Calculated properties

PBE, for the best-conducting or the mean polarisation gives MgPd2Sn (space group Fm-3m, cubic) (wavelength: 633, thickness: 10) a lowest plasmon energy for the electric field along the most conductive direction or averaged over directions of 2.04 eV.

r2SCAN+rVV10, for the best-conducting or the mean polarisation gives Sc2H3Cl2 (space group R-3m) a lowest plasmon energy for the electric field along the most conductive direction or averaged over directions of 19.68 eV.

r2SCAN, for the best-conducting or the mean polarisation gives Ni2SbTe2 (space group P63/mmc, hexagonal) (remark: above a zero of ε1 at 0.94 eV that is too damped to count) a lowest plasmon energy for the electric field along the most conductive direction or averaged over directions of 17.91 eV.

r2SCAN, for the best-conducting or the mean polarisation gives YGeS (space group P4/nmm, tetragonal) (wavelength: 633, thickness: 10) (remark: above a zero of ε1 at 2.74 eV that is too damped to count) a lowest plasmon energy for the electric field along the most conductive direction or averaged over directions of 17.44 eV.

r2SCAN, for the best-conducting or the mean polarisation predicts that Nb3GeC (space group Cmcm, orthorhombic) (remark: above a zero of ε1 at 0.79 eV that is too damped to count) has a lowest plasmon energy for the electric field along the most conductive direction or averaged over directions of 20.58 eV.

r2SCAN, for the best-conducting or the mean polarisation gives ordered Ba0.5Sr1.5Pt (space group P-3m1, trigonal) (remark: above a zero of ε1 at 2.39 eV that is too damped to count) a lowest plasmon energy for the electric field along the most conductive direction or averaged over directions of 6.22 eV.

r2SCAN+rVV10, for the best-conducting or the mean polarisation gives Hf2HgB2Te (space group P-3m1, trigonal) a lowest plasmon energy for the electric field along the most conductive direction or averaged over directions of 18.48 eV.

r2SCAN+rVV10, for the best-conducting or the mean polarisation gives InBN (space group Pca21, orthorhombic) a lowest plasmon energy for the electric field along the most conductive direction or averaged over directions of 4.86 eV.

r2SCAN+rVV10, for the best-conducting or the mean polarisation gives BaSb8 (space group P4/mmm, tetragonal) a lowest plasmon energy for the electric field along the most conductive direction or averaged over directions of 5.46 eV.

r2SCAN+rVV10, for the best-conducting or the mean polarisation predicts that Cs4Te2Cl3 (space group P4/mmm, tetragonal) has a lowest plasmon energy for the electric field along the most conductive direction or averaged over directions of 2.79 eV.

r2SCAN, for the best-conducting or the mean polarisation predicts that Cs2Ag3Cl (space group P-3m1, trigonal) (wavelength: 633, thickness: 10) has a lowest plasmon energy for the electric field along the most conductive direction or averaged over directions of 2.91 eV and a threshold energy for interband transitions to give ε″ = 1 (most conductive or averaged polarisation) of 0.49 eV.

PBEsol, for the best-conducting or the mean polarisation predicts that LuRh3 (space group Pm-3m, cubic) (wavelength: 633, thickness: 10) has a lowest plasmon energy for the electric field along the most conductive direction or averaged over directions of 3.05 eV.

r2SCAN, for the best-conducting or the mean polarisation predicts that LiInGa (space group Cmcm, orthorhombic) has a lowest plasmon energy for the electric field along the most conductive direction or averaged over directions of 12.26 eV.

r2SCAN+rVV10, for the best-conducting or the mean polarisation predicts that ZrHCl (space group R-3m, rhombohedral) has a lowest plasmon energy for the electric field along the most conductive direction or averaged over directions of 4.30 eV.

r2SCAN, for the best-conducting or the mean polarisation gives Pd2SbTe (space group P-6m2) a lowest plasmon energy for the electric field along the most conductive direction or averaged over directions of 16.89 eV.

r2SCAN+rVV10, for the best-conducting or the mean polarisation gives KHgSn (space group P63/mmc, hexagonal) a lowest plasmon energy for the electric field along the most conductive direction or averaged over directions of 8.92 eV.